Relaxed structures from a DFT study of Y on Ga's site at the perfect basal screw dislocation in GaN (P63mc)

They can include metastable forms and reference structures, such as a clean host or a free molecule. Learned potentials proposed many of the starting structures, and made any amorphous part.

The defect in the dipole's cell (Ga287N288Y, charge +2), relaxed in r2SCAN:
576
Lattice="16.6421 -15.5336 1.5917 16.5744 15.5336 -1.592 0 0 12.7345" pbc="T T T"
N 23.255 7.482 -0.672
Ga 10.364 8.084 -0.63
N 12.204 7.451 -0.477
Ga 21.418 8.108 -0.509
N 21.43 10.056 -0.494
Ga 12.207 10.669 -0.492
N 21.424 4.868 -0.386
Ga 12.218 5.501 -0.416
N 17.736 7.457 -0.404
Ga 15.897 8.091 -0.398
N 15.899 10.041 -0.405
Ga 17.738 10.68 -0.399
N 15.902 4.864 -0.308
Ga 17.738 5.508 -0.314
N 17.735 12.631 -0.327
Ga 15.897 13.264 -0.305
N 12.202 2.262 -0.179
N 23.038 2.141 -0.078
N 17.717 2.272 -0.114
Ga 15.888 2.915 -0.135
Ga 21.323 2.913 -0.136
N 15.922 -0.318 0.147
Ga 17.752 0.324 0.13
N 21.402 -0.366 0.239
Ga 12.236 0.317 0.187
N 3.867 2.274 0.201
N 25.972 2.266 0.206
Ga 29.782 2.914 0.179
N 17.766 -2.906 0.332
Ga 15.928 -2.27 0.306
N 12.245 -2.913 0.392
Ga 21.439 -2.298 0.433
N 10.426 -0.321 0.38
Ga 23.211 0.287 0.385
Ga 10.411 -2.269 0.534
N 23.294 -2.887 0.633
Ga 7.606 2.904 0.552
N 7.615 4.853 0.607
Ga 26.048 5.482 0.603
N 10.406 -5.49 0.653
Ga 23.307 -4.846 0.657
N 27.009 -5.497 0.936
Ga 6.699 -4.848 0.937
N 9.431 7.443 0.948
Ga 24.203 8.099 0.891
N 6.69 -2.891 0.963
N 24.214 4.833 0.989
Ga 9.442 5.491 0.963
Ga 27.013 -2.267 1.055
N 20.495 7.462 1.098
Ga 13.134 8.088 1.122
N 13.135 10.037 1.104
Ga 20.502 10.684 1.115
N 28.846 -2.915 1.195
Ga 4.853 -2.27 1.172
N 27.024 -0.315 1.209
N 9.393 2.246 1.242
N 13.145 4.859 1.2
Ga 20.492 5.516 1.206
N 14.973 7.453 1.193
Ga 18.656 8.097 1.182
N 18.662 10.046 1.185
Ga 14.974 10.675 1.187
Ga 6.644 0.349 1.313
Ga 24.114 2.89 1.253
N 18.655 4.87 1.288
Ga 14.98 5.504 1.27
N 14.972 12.625 1.27
Ga 18.659 13.268 1.272
N 4.839 -0.318 1.385
N 32.54 -0.32 1.444
Ga 28.845 0.315 1.391
Ga 13.134 2.913 1.403
Ga 1.152 0.327 1.471
N 14.963 2.27 1.473
N 20.405 2.262 1.477
Ga 18.605 2.921 1.476
N 15.027 -13.268 1.71
Ga 18.687 -12.612 1.742
Ga 14.995 0.321 1.722
N 28.799 2.264 1.73
N 13.17 -0.321 1.794
N 18.662 -0.325 1.754
Ga 20.485 0.323 1.782
Ga 4.798 2.927 1.832
N 18.703 -10.662 1.903
Ga 15.024 -10.028 1.906
N 15.006 -2.908 1.912
Ga 18.683 -2.274 1.921
Ga 26.966 2.91 1.864
N 13.188 -10.674 1.963
Ga 20.538 -10.021 1.993
N 15.012 -8.079 1.986
Ga 18.695 -7.441 2.006
N 18.695 -5.492 2.002
Ga 15.01 -4.859 1.994
N 20.52 -2.915 2.03
Ga 13.169 -2.272 1.959
Ga 9.44 0.316 1.964
N 6.594 2.243 2.02
N 20.536 -8.073 2.094
Ga 13.172 -7.446 2.052
N 13.172 -5.496 2.073
Ga 20.535 -4.864 2.081
N 24.275 -0.321 2.065
N 26.997 4.846 2.149
N 9.461 -8.098 2.218
N 9.463 -2.9 2.167
Ga 24.241 -2.266 2.246
Ga 6.665 5.489 2.189
Ga 24.235 -7.448 2.299
N 24.241 -5.491 2.271
Ga 9.472 -4.851 2.256
N 7.636 -5.484 2.51
Ga 26.078 -4.858 2.517
Ga 7.637 -2.256 2.545
N 23.267 7.445 2.5
N 26.069 -2.906 2.606
N 10.388 4.85 2.594
Ga 23.264 5.497 2.605
Ga 10.365 8.083 2.554
N 12.205 7.45 2.706
Ga 21.428 8.095 2.673
N 21.435 10.047 2.688
Ga 12.209 10.67 2.69
N 3.922 -2.899 2.764
Ga 29.777 -2.272 2.811
N 7.685 -0.31 2.756
Ga 26.044 0.32 2.812
Ga 10.377 2.908 2.832
N 21.426 4.869 2.794
Ga 12.218 5.501 2.767
N 17.734 7.459 2.781
Ga 15.895 8.093 2.785
N 15.898 10.042 2.777
Ga 17.738 10.68 2.785
N 23.168 2.236 2.907
N 15.899 4.864 2.877
Ga 17.735 5.511 2.874
N 17.735 12.631 2.855
Ga 15.898 13.265 2.875
N 2.081 -0.316 3.037
N 29.781 -0.32 2.967
Ga 3.904 0.339 3.024
Ga 31.61 0.322 3.048
N 12.202 2.262 3.005
Ga 21.368 2.919 3.005
N 17.699 2.271 3.087
Ga 15.876 2.916 3.057
N 17.768 -13.26 3.312
Ga 15.941 -12.617 3.317
N 15.915 -0.32 3.334
Ga 17.743 0.324 3.32
Ga 29.741 2.915 3.339
N 21.434 -0.327 3.418
Ga 12.236 0.317 3.371
N 3.869 2.274 3.384
N 15.944 -10.668 3.484
Ga 17.779 -10.024 3.501
N 17.762 -2.906 3.52
Ga 15.925 -2.271 3.491
Ga 23.245 0.333 3.527
N 25.986 2.256 3.469
N 21.468 -10.657 3.586
Ga 12.255 -10.033 3.578
N 12.24 -8.083 3.648
N 17.773 -8.075 3.59
Ga 15.933 -7.442 3.579
N 15.933 -5.492 3.588
Ga 17.771 -4.857 3.587
N 12.244 -2.915 3.576
Ga 21.454 -2.278 3.617
N 10.425 -0.321 3.564
Ga 21.466 -7.445 3.701
N 21.469 -5.493 3.687
Ga 12.243 -4.866 3.67
Ga 10.411 -2.268 3.719
Ga 7.606 2.904 3.736
Ga 10.398 -7.453 3.798
N 10.404 -5.499 3.832
Ga 23.306 -4.853 3.845
N 23.294 -2.898 3.825
N 7.615 4.853 3.791
Ga 26.052 5.492 3.792
N 23.305 -8.091 3.87
N 27.011 -5.499 4.12
Ga 6.699 -4.844 4.122
N 6.69 -2.89 4.147
Ga 9.442 5.49 4.146
N 9.432 7.442 4.131
Ga 24.202 8.088 4.069
Ga 27.018 -2.268 4.237
N 24.227 4.856 4.181
Ga 24.212 2.91 4.326
N 20.499 7.461 4.28
Ga 13.134 8.087 4.305
N 13.137 10.035 4.287
Ga 20.503 10.68 4.297
N 28.852 -2.915 4.377
Ga 4.853 -2.269 4.356
N 27.034 -0.32 4.386
N 9.393 2.247 4.426
N 13.144 4.859 4.384
Ga 20.498 5.514 4.389
N 14.972 7.454 4.377
Ga 18.659 8.096 4.365
N 18.663 10.046 4.368
Ga 14.976 10.675 4.37
Ga 6.644 0.349 4.497
N 18.662 4.87 4.47
Ga 14.979 5.505 4.455
N 14.977 12.624 4.452
Ga 18.659 13.267 4.455
N 4.839 -0.318 4.569
N 32.541 -0.318 4.62
Ga 28.851 0.317 4.574
N 20.454 2.27 4.631
Ga 13.13 2.914 4.59
Ga 18.634 2.921 4.65
Ga 1.154 0.328 4.651
N 14.958 2.27 4.662
N 15.001 -13.262 4.882
Ga 18.69 -12.611 4.923
N 18.677 -0.319 4.934
Ga 14.992 0.321 4.908
N 28.82 2.263 4.92
N 13.168 -0.322 4.979
Ga 20.501 0.333 4.963
Ga 4.798 2.927 5.016
N 13.183 -10.673 5.144
N 18.704 -10.661 5.085
Ga 15.019 -10.029 5.087
N 15.005 -2.908 5.097
Ga 13.167 -2.273 5.143
Ga 18.688 -2.27 5.103
Ga 9.44 0.317 5.148
Ga 26.999 2.915 5.072
Ga 20.539 -10.021 5.177
N 15.009 -8.079 5.169
Ga 13.169 -7.445 5.233
Ga 18.697 -7.439 5.189
N 18.698 -5.489 5.186
Ga 15.008 -4.859 5.178
N 20.527 -2.904 5.21
N 24.288 -0.31 5.227
N 6.594 2.243 5.203
N 20.536 -8.073 5.278
N 13.171 -5.496 5.256
Ga 20.537 -4.857 5.263
N 9.463 -2.903 5.349
N 27.005 4.853 5.337
N 9.465 -8.09 5.405
Ga 9.471 -4.856 5.438
Ga 24.245 -2.258 5.425
Ga 6.665 5.49 5.373
Ga 24.236 -7.45 5.484
N 24.243 -5.495 5.455
N 7.634 -5.491 5.69
Ga 26.079 -4.859 5.699
Ga 7.638 -2.255 5.729
N 23.268 7.448 5.681
Ga 10.365 8.082 5.737
N 26.071 -2.907 5.788
N 10.387 4.85 5.779
Ga 23.273 5.497 5.786
N 3.922 -2.901 5.947
N 7.686 -0.309 5.94
N 12.206 7.45 5.89
Ga 21.43 8.094 5.857
N 21.435 10.047 5.872
Ga 12.212 10.666 5.873
Ga 29.784 -2.274 5.992
Ga 26.061 0.324 5.987
N 23.208 2.249 6.006
Ga 10.376 2.909 6.017
N 21.432 4.876 5.977
Ga 12.218 5.501 5.952
N 17.735 7.458 5.963
Ga 15.897 8.092 5.969
N 15.899 10.041 5.961
Ga 17.739 10.68 5.968
N 17.736 12.631 6.039
N 29.796 -0.324 6.144
N 15.902 4.864 6.06
Ga 17.738 5.51 6.055
Ga 15.899 13.264 6.06
N 2.08 -0.315 6.22
Ga 3.903 0.339 6.207
Ga 31.621 0.322 6.228
N 12.2 2.263 6.191
Ga 15.888 2.916 6.237
Ga 21.405 2.926 6.171
N 17.716 2.273 6.26
N 17.768 -13.259 6.488
Ga 15.939 -12.615 6.486
N 15.921 -0.318 6.516
Ga 17.749 0.327 6.5
Ga 29.779 2.92 6.508
N 21.449 -0.318 6.598
Ga 12.235 0.317 6.556
N 3.867 2.275 6.566
N 15.945 -10.667 6.663
Ga 17.78 -10.023 6.682
N 17.765 -2.903 6.701
Ga 15.927 -2.269 6.674
N 10.425 -0.32 6.747
Ga 23.259 0.355 6.684
N 26.015 2.253 6.661
N 21.468 -10.657 6.77
Ga 12.26 -10.027 6.762
N 12.242 -8.078 6.832
N 17.774 -8.074 6.772
Ga 15.934 -7.441 6.76
N 15.934 -5.49 6.77
Ga 17.772 -4.855 6.769
N 12.244 -2.914 6.76
Ga 21.461 -2.271 6.799
Ga 21.466 -7.444 6.884
N 21.471 -5.491 6.868
Ga 12.244 -4.864 6.854
Ga 10.41 -2.268 6.901
Ga 7.605 2.904 6.92
Ga 10.401 -7.447 6.984
N 10.405 -5.494 7.016
Ga 23.308 -4.852 7.026
N 23.299 -2.897 7.004
N 7.615 4.853 6.975
Ga 26.056 5.496 6.976
N 23.305 -8.09 7.055
Ga 24.203 8.102 7.245
N 27.013 -5.5 7.302
Ga 6.699 -4.844 7.303
N 6.69 -2.889 7.329
Ga 9.442 5.491 7.331
N 9.432 7.443 7.316
Ga 27.028 -2.276 7.414
N 24.231 4.859 7.362
Ga 4.852 -2.269 7.538
Ga 24.23 2.906 7.475
N 20.496 7.462 7.462
Ga 13.135 8.086 7.49
Ga 18.659 8.096 7.547
N 13.137 10.034 7.472
Ga 20.502 10.683 7.479
N 28.86 -2.921 7.558
N 27.063 -0.333 7.551
N 9.392 2.247 7.611
N 13.146 4.859 7.567
Ga 14.981 5.504 7.638
Ga 20.5 5.514 7.57
N 14.974 7.453 7.561
N 18.662 10.046 7.551
Ga 14.977 10.673 7.554
N 14.978 12.623 7.637
Ga 18.658 13.268 7.639
Ga 6.643 0.349 7.681
Ga 28.875 0.316 7.748
N 18.662 4.871 7.652
N 4.838 -0.318 7.752
N 32.542 -0.319 7.806
Ga 1.155 0.328 7.836
N 14.965 2.27 7.843
N 20.466 2.277 7.798
Ga 13.134 2.914 7.772
Ga 18.645 2.923 7.826
N 15.029 -13.264 8.06
Ga 18.687 -12.611 8.104
N 18.681 -0.317 8.113
Ga 14.996 0.322 8.091
Ga 20.504 0.34 8.137
N 28.883 2.261 8.081
N 13.171 -0.32 8.161
Ga 4.796 2.927 8.199
Ga 27.067 2.909 8.223
N 13.194 -10.668 8.324
N 18.703 -10.661 8.268
Ga 15.027 -10.025 8.269
N 15.006 -2.906 8.28
Ga 13.169 -2.271 8.326
Ga 18.691 -2.269 8.285
Ga 9.439 0.316 8.332
Ga 20.538 -10.021 8.36
N 15.014 -8.076 8.352
Ga 13.174 -7.442 8.416
Ga 18.696 -7.439 8.372
N 13.173 -5.493 8.439
N 18.698 -5.489 8.369
Ga 15.01 -4.857 8.361
Ga 20.538 -4.858 8.443
N 20.528 -2.906 8.386
N 24.321 -0.324 8.391
N 6.593 2.243 8.387
N 20.537 -8.073 8.46
N 9.463 -2.897 8.532
N 27.018 4.857 8.513
N 9.467 -8.083 8.589
N 24.243 -5.492 8.639
Ga 9.473 -4.849 8.62
Ga 24.257 -2.266 8.599
Ga 6.664 5.489 8.556
Ga 24.236 -7.448 8.667
N 23.26 7.482 8.849
N 7.637 -5.479 8.871
Ga 26.082 -4.861 8.882
Ga 7.637 -2.256 8.912
Ga 10.365 8.084 8.922
N 26.08 -2.91 8.969
N 10.388 4.85 8.962
Ga 23.268 5.532 8.952
Ga 21.425 8.105 9.037
N 3.921 -2.898 9.129
N 7.684 -0.31 9.124
Ga 26.111 0.309 9.146
N 23.209 2.214 9.142
Ga 12.218 5.501 9.135
N 12.205 7.451 9.074
N 17.736 7.457 9.147
N 15.899 10.041 9.145
N 21.431 10.056 9.056
Ga 12.211 10.665 9.059
Ga 29.783 -2.279 9.176
Ga 10.377 2.908 9.2
N 15.904 4.864 9.243
N 21.434 4.878 9.157
Ga 17.74 5.509 9.238
Ga 15.898 8.091 9.153
Ga 17.738 10.68 9.152
N 17.735 12.631 9.223
Ga 15.897 13.263 9.246
N 29.794 -0.328 9.333
Ga 21.425 2.925 9.342
N 2.079 -0.315 9.405
Ga 3.903 0.339 9.392
Ga 31.621 0.318 9.415
N 12.202 2.263 9.372
N 17.723 2.272 9.438
Ga 15.893 2.915 9.418
N 17.773 -13.26 9.674
Ga 15.946 -12.617 9.671
N 15.924 -0.317 9.698
Ga 12.236 0.317 9.739
Ga 17.754 0.326 9.682
Ga 29.791 2.912 9.693
N 15.946 -10.668 9.848
N 21.437 -0.33 9.772
Ga 23.241 0.323 9.805
N 26.202 2.194 9.772
N 3.867 2.275 9.752
Ga 12.269 -10.024 9.942
Ga 17.781 -10.024 9.866
Ga 15.935 -7.44 9.945
N 12.246 -2.911 9.943
N 17.766 -2.903 9.882
Ga 15.928 -2.269 9.857
N 10.426 -0.32 9.931
N 21.467 -10.657 9.953
N 12.249 -8.075 10.015
N 17.774 -8.075 9.956
N 15.934 -5.49 9.954
N 21.473 -5.491 10.049
Ga 12.246 -4.86 10.037
Ga 17.773 -4.855 9.952
Ga 21.457 -2.281 9.98
Ga 21.467 -7.444 10.066
Ga 10.411 -2.268 10.086
Ga 7.605 2.904 10.103
Ga 26.064 5.531 10.142
N 23.305 -8.091 10.238
Ga 10.409 -7.434 10.161
N 10.407 -5.485 10.197
Ga 23.31 -4.847 10.21
N 23.302 -2.887 10.185
N 7.615 4.853 10.158
Ga 24.202 8.083 10.43
N 27.011 -5.497 10.49
Ga 6.699 -4.847 10.489
N 6.69 -2.89 10.514
N 24.218 5.02 10.527
Ga 9.442 5.49 10.514
N 9.431 7.443 10.499
Ga 27.022 -2.282 10.605
N 20.5 7.462 10.647
N 28.857 -2.921 10.745
Ga 4.853 -2.27 10.722
N 14.973 7.453 10.744
Ga 13.134 8.087 10.674
Ga 18.66 8.095 10.731
N 13.136 10.036 10.657
N 18.662 10.046 10.735
Ga 14.976 10.673 10.739
Ga 20.5 10.687 10.663
N 27.047 -0.343 10.764
N 9.392 2.247 10.794
N 13.145 4.859 10.751
N 18.664 4.868 10.836
Ga 14.981 5.504 10.821
Ga 20.501 5.51 10.751
N 14.975 12.623 10.822
Ga 18.658 13.269 10.823
N 4.838 -0.318 10.936
Ga 6.643 0.349 10.865
Ga 28.866 0.295 10.94
Y 24.353 2.848 10.934
N 32.539 -0.32 10.995
Ga 1.153 0.327 11.022
N 14.965 2.27 11.022
N 20.477 2.27 10.985
Ga 13.135 2.914 10.954
Ga 18.649 2.918 11.006
N 15.037 -13.267 11.249
Ga 18.687 -12.612 11.291
N 13.172 -0.32 11.345
N 18.682 -0.318 11.297
Ga 14.997 0.321 11.272
Ga 20.513 0.327 11.329
N 28.91 2.241 11.291
Ga 4.796 2.926 11.384
Ga 27.138 2.895 11.413
N 13.193 -10.675 11.511
N 18.703 -10.661 11.453
Ga 15.027 -10.028 11.455
Ga 20.538 -10.021 11.544
N 15.013 -8.078 11.536
Ga 15.01 -4.858 11.545
N 15.007 -2.907 11.463
Ga 13.17 -2.271 11.51
Ga 18.689 -2.271 11.468
Ga 9.439 0.317 11.516
N 20.537 -8.072 11.644
Ga 13.173 -7.442 11.601
Ga 18.696 -7.442 11.556
N 13.172 -5.493 11.624
N 18.696 -5.492 11.552
Ga 20.536 -4.865 11.625
N 20.524 -2.917 11.565
N 24.268 -0.264 11.603
N 6.593 2.243 11.571
N 9.463 -2.902 11.717
N 27.006 4.836 11.688
Ga 6.664 5.489 11.74
N 9.482 -8.058 11.768
N 24.241 -5.493 11.822
Ga 9.471 -4.856 11.806
Ga 24.24 -2.238 11.785
Ga 24.235 -7.449 11.851
N 7.635 -5.489 12.059
Ga 26.075 -4.855 12.068
Ga 7.638 -2.257 12.096
N 10.388 4.85 12.145
N 26.062 -2.899 12.157
Ga 23.249 5.547 12.152
N 3.921 -2.896 12.314
N 7.685 -0.31 12.307
Ga 29.78 -2.279 12.365
Ga 26.06 0.31 12.353
Ga 10.378 2.908 12.383
N 29.787 -0.33 12.528
N 2.079 -0.315 12.59
Ga 3.903 0.338 12.576
Ga 31.614 0.317 12.604
N 17.77 -13.26 12.861
Ga 15.942 -12.619 12.864
N 15.945 -10.67 13.035
N 21.467 -10.657 13.137
Ga 12.268 -10.027 13.127
Ga 17.78 -10.026 13.051
N 17.773 -8.077 13.14
Ga 15.934 -7.442 13.129
N 15.933 -5.492 13.138
Ga 17.772 -4.857 13.136
N 12.245 -8.081 13.201
N 21.47 -5.489 13.236
Ga 12.245 -4.862 13.222
Ga 21.466 -7.443 13.251
N 23.304 -8.09 13.421
Ga 10.404 -7.441 13.354
